DFT results

r²SCAN run on orthorhombic F₃Y, point defect Ca_Y finished: distance from the Ca atom to its nearest neighbour, F (charge 0) = 2.24 Å, displacement of the Ca atom from the lattice site (charge 0) = 0.21 Å
r2SCAN molecular dynamics run on (101̄0) surface of wurtzite ZnO, originally clean, then Cl-substituted (O replaced by 2 Cl, 1.5 per nm²), recoil ejection of Zn from the surface, kick along the outward normal to the Zn atom, which has 2 Zn-O and 2 Zn-Cl bonds to the surface and lies 2.85 Å below the highest atom, 1.34 nm² cell at 0 K, one trajectory after a recoil of 13.85 eV, the departing fragment being the kicked atoms with any ligands that hung on them, less any that have broken away finished: rise of the departing fragment (at 8.43 fs) = 0.53 Å, rise of the departing fragment (at 17.53 fs) = 1.07 Å, rise of the departing fragment (at 25.57 fs) = 1.51 Å, rise of the departing fragment (at 35.45 fs) = 2.03 Å, rise of the departing fragment (at 45.85 fs) = 2.56 Å, rise of the departing fragment (at 55.38 fs) = 3.00 Å
HSE06 on r2SCAN geometries run on amorphous ternary oxide containing indium and zinc in a mole ratio of 2 to 1, In atom (bonded to 6 O; to 5 O without the defect; 3.51 Å from the defect) at interstitial H (charge -1; as H on metal; nearest metals Zn at 1.7 Å, In at 1.9 Å, In at 2.7 Å, In at 3.1 Å and In at 3.2 Å) (remark: such values missed their lab check, which had only other elements; a learned potential made the glass; usually not the lowest form at this charge) finished: quadrupole coupling C_Q of ¹¹⁵In = -208 MHz
r2SCAN+rVV10 run on (In, V) co-doped rutile TiO₂ with 1 In and 1 V on Ti sites in 16 formula units, lowest arrangement found, stress-free, space group Cm (remark: not checked against measurements) finished: computed band gap = 1.92 eV
GGA-PBEsol run on wurtzite BeO, gallium diffusing interstitially, path: the lowest for long-range travel within one plane, charge +3 (remark: not checked against measurements) finished: migration barrier = 2.09 eV, migration volume (positive if pressure raises the barrier) = 2.4 Å³, slope of the migration barrier with tensile biaxial strain in the (001) plane = -16 meV/%, slope of the migration barrier with tensile strain under uniaxial stress along [100] (minimum over orientations) = -14 meV/%, slope of the migration barrier with tensile strain under uniaxial stress along [100] (maximum over orientations) = 10 meV/%
r2SCAN+rVV10//rev-vdW-DF2 run on reaction Ni(CH2CHCH2)(Cp)* → Ni(CH2CHCH2)* + (Cp)* on Al/Ni-terminated NiAl(110) precovered with 10.7 H per nm², 0.94 nm² cell (remark: the same calculation in rev-vdW-DF2 missed its lab check on clean surfaces' barriers; a lower path may have been missed; DFT didn't follow the whole path) finished: activation barrier from the adsorbed reactant = 1.00 eV, energy of the transition state relative to the gas-phase reactant = 0.39 eV
r²SCAN run on interstitial N in a stack of amorphous Al2O3 between Mo(110) electrodes with 6.2 more O per nm², 6.8 Å from the electrode's outer plane at interface 1, in the amorphous Al2O3, 8.9×10¹³ per cm² (remark: one site in one model; includes a wider rearrangement of the stack; a lone defect's would differ; only one void was searched; not checked against measurements) finished: formation energy at the electrode's Fermi level (against N2 molecules) = 1.85 eV
PBEsol on HSE06 geometries run on monoclinic HfO2 (P21/c), C on O's site next to Zr on Hf's site, charge +1, spin 1/2, on the O site with 3 Hf at a mean 2.08 Å, about C1 symmetry, nucleus: Hf with 6 O at 2.07 to 2.25 Å and 1 C at 2.21 Å, 2.21 Å from the atom with the most spin (remark: the isotropic part lacks core polarization) finished: isotropic ¹⁷⁷Hf hyperfine coupling a = -9.27 MHz, axial ¹⁷⁷Hf hyperfine coupling b (A∥ = a + 2b) = 1.76 MHz
r²SCAN run on TiB2 (P6/mmm), V migration by the interstitial mechanism finished: Bader charge of V (in the lowest state) = 0.52 e, magnetic moment of V (in the lowest state) = 0 μB, relaxation volume (in the lowest state) = 18.4 Å³, shortest V-Ti distance (in the lowest state) = 1.76 Å, shortest V-B distance (in the lowest state) = 2.02 Å
ωB97M-V/SMD//B3LYP-D4 run on NH₃ + Ta(O)(OH)₂(OTa(O)(OH)₂) → Ta(O)(OH)₂(NH₂) + Ta(O)(OH)₃ (in water), undissociated molecules at 1 mol/L in pure water, no explicit solvent (remark: checked against only a few measurements) finished: Gibbs energy of reaction at 25 °C = 57.2 kJ/mol, electronic energy of reaction = 70.8 kJ/mol
transition-state theory on RPBE//r2SCAN+rVV10 run on H:3C-SiC(001) (2×1 reconstruction), reaction SiH3(g) + H* → SiH4(g) (abstraction by a radical) at a surface Si atom, 1.52 nm² cell (remark: r2SCAN+rVV10 missed its lab check on barriers; a barrierless path may exist) finished: log10 of the rate of crossing the barrier in s⁻¹ (from the gas at 1 Torr, per free site, 1100 °C) = 3.7, log10 of the rate of crossing the barrier in s⁻¹ (from the gas at 1 Torr, per free site, 1350 °C) = 3.9, log10 of the rate of crossing the barrier in s⁻¹ (from the gas at 1 Torr, per free site, 1600 °C) = 4.1
rev-vdW-DF2 run on adsorbed N on the stepped (211) face of Rh, the most weakly bound atom of an adsorbed layer of 9.9 N atoms/nm² (7 per cell), with the others left on the surface, most stable site (remark: metastable, as a structure with two adatoms bonded lies lower) finished: vibrational frequency of N in the fixed host (lowest of three modes) = 458 cm⁻¹, vibrational frequency of N in the fixed host (middle of three modes) = 522 cm⁻¹, vibrational frequency of N in the fixed host (highest of three modes) = 654 cm⁻¹